formula; system; method; remark; result
hydroxylated monoclinic HfO2(-111), with 2.3 terminal OH and 2.3 bridging OH per nm²; "surface O atom (bonded to H and 2 Hf; 0.3 Å below the adsorbate-free surface's top heavy atom) beside the adsorbed product of the step O-H* + Ru(EtCp)2 → O-Ru(EtCp)* + EtCpH, coverage 0.76 per nm²"; r2SCAN ΔSCF on r2SCAN+rVV10 geometries; "its lab check passed, but had no case like this; the product may have lower forms"; "core-level O 1s binding energy (from the vacuum level of the adsorbate-free surface, calibrated to one measured line) 536.31 eV; core-level O 1s binding-energy shift (relative to the substrate's own line) 1.10 eV; initial-state part of the O 1s shift (relative to the substrate's own line) 0.16 eV; final-state (screening) part of the O 1s shift (relative to the substrate's own line) 0.94 eV"
bare a-Al₂O₃ surface; "surface O atom (bonded to 2 Al; 3.7 Å below the adsorbate-free surface's top heavy atom) beside reacted HF (split into F (on Al) and H (on O)), at a coverage of 0.90/nm²"; HSE06 ΔSCF on r2SCAN+rVV10 geometries; "its lab check passed, but had no case like this; one small patch, and a learned potential made the glass; other products may be lower"; "core-level O 1s binding energy (from the vacuum level of the adsorbate-free surface, calibrated to one measured line) 535.50 eV; core-level O 1s binding-energy shift (relative to the substrate's own line) -1.33 eV"
SiO₂(101) (α-cristobalite, single SiOH: 4.9 nm⁻²); "surface O atom (bonded to Si, and to B of the adsorbate; 0.3 Å below the adsorbate-free surface's top heavy atom) beside the adsorbed product of the step O-BCl2* + H2O → O-BCl(OH)* + HCl (earlier: BCl3 binds at O-H and loses Cl as HCl), at a coverage of 0.61/nm²"; r2SCAN ΔSCF on r2SCAN+rVV10 geometries; "its lab check passed, but had no case like this; the product may have lower forms"; "core-level O 1s binding energy (from the vacuum level of the adsorbate-free surface, calibrated to one measured line) 538.45 eV; core-level O 1s binding-energy shift (relative to the substrate's own line) 0.48 eV; initial-state part of the O 1s shift (relative to the substrate's own line) 0.31 eV; final-state (screening) part of the O 1s shift (relative to the substrate's own line) 0.17 eV"
Cl/Si(100)-(2×1) (1 ML, one Cl per dimer atom); "O atom (in C2H4O; bonded to C, and to Si of the surface) of reacted MeCHO (inserted into a surface Si-Si bond), at a coverage of 0.85/nm²"; HSE06 ΔSCF on r2SCAN+rVV10 geometries; other products may be lower; core-level O 1s binding energy (from the vacuum level of the adsorbate-free surface, calibrated to one measured line) 537.18 eV
clean Ru(0001); O atom (bonded to C and Al, and to Ru of the surface) of intact adsorbed AlMe2(OiPr), at a coverage of 0.99/nm²; r2SCAN ΔSCF on r2SCAN+rVV10 geometries; "its lab check passed, but had no case like this; at best metastable, as a reacted form is lower"; core-level O 1s binding energy (from the Fermi level, calibrated to one measured line) 531.41 eV
Si0.5Ge0.5(100), with OH on each dimer's Si and H on its Ge, on alternate sides of the row; "O atom (in CO2; bonded to C; accepting an H bond from O) of reacted CO2 (inserted into a surface Ge-Si bond), coverage 0.82 per nm²"; r2SCAN ΔSCF on r2SCAN+rVV10 geometries; "one random arrangement of the alloy; other products may be lower; less sure, as electrons probably drifted into a level that the hole pulls down"; core-level O 1s binding energy (from the vacuum level of the adsorbate-free surface, calibrated to one measured line) 535.91 eV
Ir(111) slab with a p(2×2) array of O adatoms in threefold fcc positions (¼ monolayer); O atom (bonded to C and Mo) of intact adsorbed Mo(CO)6, at a coverage of 0.98/nm²; PBEsol ΔSCF on r2SCAN+rVV10 geometries; "its lab check passed, but had no case like this; partly dissociated, with a bond stretched by over 18%; at best metastable, as a reacted form is lower; a bond of the surface opens"; core-level O 1s binding energy (from the Fermi level, calibrated to one measured line) 532.68 eV
bare a-InGaZnO₄ surface; "surface O atom (bonded to Ga, and to Ti of the adsorbate; 0.3 Å above the adsorbate-free surface's top heavy atom) beside reacted Ti(NMe2)4 (split into C6H18N3Ti (on O and Zn) and C2H6N (on Ga)), at a coverage of 0.86/nm²"; r2SCAN ΔSCF on r2SCAN+rVV10 geometries; "its lab check passed, but had no case like this; one small patch, and a learned potential made the glass; other products may be lower"; "core-level O 1s binding energy (from the vacuum level of the adsorbate-free surface, calibrated to one measured line) 536.77 eV; core-level O 1s binding-energy shift (relative to the substrate's own line) 0.73 eV; initial-state part of the O 1s shift (relative to the substrate's own line) 0.71 eV; final-state (screening) part of the O 1s shift (relative to the substrate's own line) 0.02 eV"
orthorhombic Hf0.5Zr0.5O2(100) on amorphous SiO2; mean line of the regular O atoms inside the orthorhombic Hf0.5Zr0.5O2 in a stack; PBEsol ΔSCF on HSE06 geometries; "one small model of the interface; the alloy is an ordered stand-in"; core-level O 1s binding energy (from the valence band maximum of orthorhombic Hf0.5Zr0.5O2, calibrated to one measured line) 528.40 eV
clean W(110); O atom (bonded to Mo, and to 3 W of the surface) of intact adsorbed MoO2Cl2, at a coverage of 0.88/nm²; RPBE ΔSCF on r2SCAN+rVV10 geometries; "its lab check passed, but had no case like this; partly dissociated, with a bond stretched by over 18%; at best metastable, as a reacted form is lower"; core-level O 1s binding energy (from the Fermi level, calibrated to one measured line) 531.14 eV